{"formula": "InGaZnO₄ in the amorphous phase", "case": "In atom (bonded to 5 O; to 6 O without the defect; 2.65 Å from the defect) at an O vacancy holding one H (charge -1; as H on metal; the missing O was bonded to 1 In, 1 Ga and 2 Zn; nearest metals Zn at 1.9 Å, Zn at 2.1 Å, In at 2.7 Å, Ga at 2.7 Å and Zn at 3.1 Å)", "xc": "LAK on r²SCAN geometries", "remark": "such values missed their lab check, which had only other elements; a learned potential made the glass; metals trap two of the electrons, and in HSE06 such forms are almost never as stable as charge +1", "quadrupole coupling C_Q of ¹¹⁵In [MHz]": -194}